| formula | symmetry | functional | energy relative to the composition-weighted average of TaCoGe and TaIrGe in their P-43m forms [meV per atom] |
|---|---|---|---|
| rhombohedral Ir3CoTa4Ge4 | R3m | DFT (PBEsol) | 12.30 |